Computed values

With HSE06, we obtain for La on Hf's site next to S on O's site in monoclinic HfO2 (P21/c) (in its lowest form at each charge) (remark: not checked against measurements) a ΔE_form at ε_vol = -1.5% (hydrostatic), q = +1, EF at VBM of 361 meV, a ΔE_form at ε_vol = +1.5% (hydrostatic), q = +1, EF at VBM of -390 meV, a strain-induced shift in formation energy under -2% in-plane biaxial strain on (001), q = +1, EF = E_VBM of 966 meV, a strain-induced shift in formation energy under +2% in-plane biaxial strain on (001), q = +1, EF = E_VBM of -975 meV, a ΔEf (q = +1, EF = E_VBM) at -1% strain under uniaxial stress along [100] of 131 meV and a ΔEf (q = +1, EF = E_VBM) at +1% strain under uniaxial stress along [100] of -144 meV.

With HSE06, we obtain for the (F_O–C_O) defect complex in α-Al2O3 (R-3c) (lowest-energy structure taken separately for each charge) (remark: the supercell may bias an open shell's anisotropy; not checked against measurements) a hydrostatic strain-induced shift in formation energy for charge state q = 0 at ΔV/V = -1.5% of 186 meV, a hydrostatic strain-induced shift in formation energy for charge state q = 0 at ΔV/V = +1.5% of -186 meV, a formation enthalpy change of the defect in charge state 0 with -2% equibiaxial strain in the (001) plane of 344 meV, a formation enthalpy change of the defect in charge state 0 with +2% equibiaxial strain in the (001) plane of -368 meV, an E_form(ε = -1%) − E_form(ε = 0), uniaxial σ ∥ [100], q = 0, lowest-energy orientation of 48 meV and an E_form(ε = +1%) − E_form(ε = 0), uniaxial σ ∥ [100], q = 0, lowest-energy orientation of -75 meV.